amorphous indium gallium zinc oxide with an atomic ratio of In:Ga:Zn = 1:1:2, Zn atom (bonded to 3 O at 1.88 to 1.93 Å), sample 5, generated by quenching, no defect introduced by LAK on r2SCAN geometries (remark: such values missed their lab check; a learned potential made the glass) => C_Q(⁶⁷Zn) 54.6 MHz